Simulation summary

* gas-phase reaction CoCp(C4H6) → Co(C4H6) + Cp, C4H6: butadiene: ωB97M(2)//PBE0-D3(BJ) (remark: not checked against measurements; far from the other functionals; a ground state's spin is unsure) BDE at 298 K 599.5 kJ/mol
* gas-phase reaction PMe2I → PMe2 + I: CCSD(T)//PBE0-D3(BJ) BDE at 298 K 226.0 kJ/mol
* the gas-phase reaction YCp3(thf) → YCp3 + THF, thf: tetrahydrofuran: PBE0-D3(BJ) (remark: not checked against measurements) BDE at 298 K 57.3 kJ/mol, reaction entropy at 298 K and 1 bar 170 J/(mol K)
* gas-phase reaction Zr(NMe2)(OiPr)3 → Zr(NMe2)(OiPr)2 + OiPr: ωB97M(2)//PBE0-D3(BJ) (remark: not checked against measurements) BDE at 298 K 480.4 kJ/mol
* gas-phase reaction NiCl2(NMe3) → NiCl2 + NMe3: PBE0-D3(BJ) (remark: this method missed its lab check) BDE at 298 K 130.5 kJ/mol, reaction entropy at 298 K and 1 bar 139 J/(mol K)
* gas-phase reaction MoCl5(SMe) → MoCl5 + SMe: PBE0-D3(BJ) (remark: not checked against measurements) BDE at 298 K 79.8 kJ/mol, reaction entropy at 298 K and 1 bar 158 J/(mol K)
* gas-phase reaction GeCl3(OEt) → GeCl3 + OEt: ωB97M-V//PBE0-D3(BJ) (remark: not checked against measurements) BDE at 298 K 349.6 kJ/mol, Gibbs free energy of reaction at 298 K and 1 bar 293 kJ/mol, Gibbs free energy of reaction at 500 K and 1 bar 252 kJ/mol, Gibbs free energy of reaction at 700 K and 1 bar 211 kJ/mol
* gas-phase reaction AuCl(C2Me2) → AuCl + butyne, C2Me2: 2-butyne, butyne: 2-butyne: ωB97M-V//PBE0-D3(BJ) (remark: this method missed its lab check) BDE at 298 K 188.5 kJ/mol, Gibbs free energy of reaction at 298 K and 1 bar 145 kJ/mol, Gibbs free energy of reaction at 500 K and 1 bar 114 kJ/mol, Gibbs free energy of reaction at 700 K and 1 bar 85 kJ/mol
* the gas-phase reaction As(tBu)Cl2 → AsCl2 + tBu: PBE0-D3(BJ) BDE at 298 K 228.4 kJ/mol, reaction entropy at 298 K and 1 bar 201 J/(mol K)
* gas-phase reaction ZrCl(OH)3 → Zr(OH)3 + Cl: ωB97M(2)//PBE0-D3(BJ) (remark: not checked against measurements) BDE at 298 K 493.6 kJ/mol
* gas-phase reaction Sc(allyl)3 → Sc(allyl)2 + allyl: ωB97M(2)//PBE0-D3(BJ) (remark: not checked against measurements) BDE at 298 K 304.3 kJ/mol
* gas-phase reaction Ta(NEt)(OH)3 → Ta(NEt)(OH)2 + OH: PBE0-D3(BJ) (remark: not checked against measurements) BDE at 298 K 510.1 kJ/mol, reaction entropy at 298 K and 1 bar 171 J/(mol K)
* gas-phase reaction PCl2(OEt) → PCl2 + OEt: r2SCAN-D4//PBE0-D3(BJ) (remark: not checked against measurements) BDE at 298 K 337.1 kJ/mol
* gas-phase reaction Bi(iPr)Cl2 → BiCl2 + iPr: ωB97M(2)//PBE0-D3(BJ) (remark: not checked against measurements) BDE at 298 K 200.5 kJ/mol
* the gas-phase reaction ScCl2(SMe) → ScCl2 + SMe: CCSD(T)//PBE0-D3(BJ) (remark: not checked against measurements) BDE at 298 K 358.9 kJ/mol
* gas-phase reaction Ru(Me-amd)3 → Ru(Me-amd)2 + Me-amd, Me-amd: N,N'-dimethylacetamidinato: PBE0-D3(BJ) (remark: not checked against measurements) BDE at 298 K 268.0 kJ/mol, reaction entropy at 298 K and 1 bar 206 J/(mol K)